* Al$_{12}$Mo (space group Im$\bar{3}$, cubic), (100) face, terminated by 4 Al, with MoAl$_{4}$ beneath: r2SCAN meta-GGA work function 4.1 eV